Within r²SCAN+D3(BJ), ZrSe₂ (zirconium selenide) (P2₁/c) is found to have a shortest Zr nearest-neighbor distance of 2.630 Å. Within DFT (PBEsol), HfZrO₄ (hafnium zirconium oxide) (Pc) is found to have a shortest Zr nearest-neighbor distance of 2.032 Å.